Simulation summary

Within r²SCAN+rVV10, the (010) surface of In<sub>15</sub>Sb<sub>16</sub>Sc (Cm, monoclinic) is found to have a surface formation energy of 0.50 J m-2.